## Br6CrPd in C2/m
r2SCAN+U+rVV10 shifted to the HSE06 gap results
refractive index n (λ → ∞): 2.53
clamped-ion dielectric permittivity ε(∞): 6.39
index of refraction n for 589 nm light: 2.13
birefringence Δn at long wavelengths: 0.574
birefringence Δn at 589 nm: 0.592
absorption threshold for vertical transitions at α = 1 μm⁻¹: 1.38 eV

## Na2AgPdF6 in P1
r2SCAN shifted to the HSE06 gap results
refractive index n (λ → ∞): 1.96
clamped-ion dielectric permittivity ε(∞): 3.84
index of refraction n for 589 nm light: 2.51
birefringence Δn at long wavelengths: 0.249
birefringence Δn at 589 nm: 0.428
absorption threshold for vertical transitions at α = 1 μm⁻¹: 1.89 eV

## Al2ClF25Sr10 in Fd-3m
r2SCAN shifted to the HSE06 gap results
refractive index n (λ → ∞): 1.50
clamped-ion dielectric permittivity ε(∞): 2.25
index of refraction n for 589 nm light: 1.51
Abbe number Vd: 95
absorption threshold for vertical transitions at α = 1 μm⁻¹: 8.35 eV
calculated energy difference ΔE (absorption onset minus band gap): 0.05 eV

## Cl6InPbY in P-31c
r2SCAN shifted to the HSE06 gap+SOC results
refractive index n (λ → ∞): 1.92
clamped-ion dielectric permittivity ε(∞): 3.68
index of refraction n for 589 nm light: 1.99
birefringence Δn at long wavelengths: 0.053
birefringence Δn at 589 nm: 0.058
Abbe number Vd: 17

## Bi2Cr2Ga2O9 in Pbam
r2SCAN+U shifted to the HSE06 gap results
refractive index n (λ → ∞): 2.09
clamped-ion dielectric permittivity ε(∞): 4.36
index of refraction n for 589 nm light: 2.15
birefringence Δn at long wavelengths: 0.009
birefringence Δn at 589 nm: 0.011
Abbe number Vd: 25

## YO(OH) in P21/m
r2SCAN shifted to the HSE06 gap results
refractive index n (λ → ∞): 1.83
clamped-ion dielectric permittivity ε(∞): 3.33
index of refraction n for 589 nm light: 1.85
birefringence Δn at long wavelengths: 0.049
birefringence Δn at 589 nm: 0.051
Abbe number Vd: 51
measured: size of the birefringence 0.01 (at 589 nm)

## Sr3Mn2NbO9 in P-3m1
r2SCAN+U shifted to the HSE06 gap results
refractive index n (λ → ∞): 2.54
clamped-ion dielectric permittivity ε(∞): 6.47
index of refraction n for 589 nm light: 3.16
birefringence Δn at long wavelengths: 0.636
birefringence Δn at 589 nm: 1.521
absorption threshold for vertical transitions at α = 1 μm⁻¹: 1.87 eV

## Al4O9V2 in P-3c1
r2SCAN+U shifted to the HSE06 gap results
refractive index n (λ → ∞): 1.88
clamped-ion dielectric permittivity ε(∞): 3.53
index of refraction n for 589 nm light: 1.91
birefringence Δn at long wavelengths: 0.034
birefringence Δn at 589 nm: 0.039
absorption threshold for vertical transitions at α = 1 μm⁻¹: 2.89 eV

## BeCl6Mg2 in C2/c
r2SCAN+rVV10 shifted to the HSE06 gap results
refractive index n (λ → ∞): 1.64
clamped-ion dielectric permittivity ε(∞): 2.70
index of refraction n for 589 nm light: 1.66
birefringence Δn at long wavelengths: 0.016
birefringence Δn at 589 nm: 0.016
Abbe number Vd: 51

## F8MoSn2Tl in P-1
r2SCAN+U shifted to the HSE06 gap results
refractive index n (λ → ∞): 1.87
clamped-ion dielectric permittivity ε(∞): 3.51
index of refraction n for 589 nm light: 1.95
birefringence Δn at long wavelengths: 0.119
birefringence Δn at 589 nm: 0.184
Abbe number Vd: 13

## At4CuLi3 in I-42m
r2SCAN shifted to the HSE06 gap+SOC results
refractive index n (λ → ∞): 2.02
clamped-ion dielectric permittivity ε(∞): 4.07
index of refraction n for 589 nm light: 2.12
birefringence Δn at long wavelengths: 0.000
birefringence Δn at 589 nm: 0.001
absorption threshold for vertical transitions at α = 1 μm⁻¹: 2.72 eV

## Ca2LuO6Ta in P2_1/c
r2SCAN shifted to the HSE06 gap results
refractive index n (λ → ∞): 1.97
clamped-ion dielectric permittivity ε(∞): 3.88
index of refraction n for 589 nm light: 2.01
birefringence Δn at long wavelengths: 0.017
birefringence Δn at 589 nm: 0.018
Abbe number Vd: 40

## S8Ta4Zn in F-43m
r2SCAN shifted to the HSE06 gap results
refractive index n (λ → ∞): 3.52
clamped-ion dielectric permittivity ε(∞): 12.4
index of refraction n for 589 nm light: 3.19
absorption threshold for vertical transitions at α = 1 μm⁻¹: 0.82 eV
calculated energy difference ΔE (absorption onset minus band gap): 0.20 eV
absorption threshold for vertical transitions at α = 10 μm⁻¹: 1.33 eV

## Cl6Cs2S in Fm-3m
r2SCAN+rVV10 shifted to the HSE06 gap results
refractive index n (λ → ∞): 2.11
clamped-ion dielectric permittivity ε(∞): 4.47
index of refraction n for 589 nm light: 2.28
Abbe number Vd: 7.7
absorption threshold for vertical transitions at α = 1 μm⁻¹: 3.14 eV
calculated energy difference ΔE (absorption onset minus band gap): 0.21 eV

## La3NSe3 in P2_1/c
r2SCAN+rVV10 shifted to the HSE06 gap results
refractive index n (λ → ∞): 2.61
clamped-ion dielectric permittivity ε(∞): 6.83
index of refraction n for 589 nm light: 2.84
birefringence Δn at long wavelengths: 0.053
birefringence Δn at 589 nm: 0.066
absorption threshold for vertical transitions at α = 1 μm⁻¹: 2.49 eV

## CsPaH2Cl8 in P-1
r2SCAN+rVV10 shifted to the HSE06 gap results
refractive index n (λ → ∞): 1.74
clamped-ion dielectric permittivity ε(∞): 3.04
index of refraction n for 589 nm light: 1.78
birefringence Δn at long wavelengths: 0.052
birefringence Δn at 589 nm: 0.055
Abbe number Vd: 29